DFT results

GaN, Pt interstitial, charge +1, spin 1/2, about C1 symmetry, nucleus: Ga with 4 N at 1.92 to 1.98 Å and 1 Pt at 2.65 Å, 2.65 Å from the atom with the most spin; DD-PBE0 on HSE06 geometries (remark: the sign means little, as η is near 1); ⁶⁹Ga quadrupolar coupling constant CQ: 17.9 MHz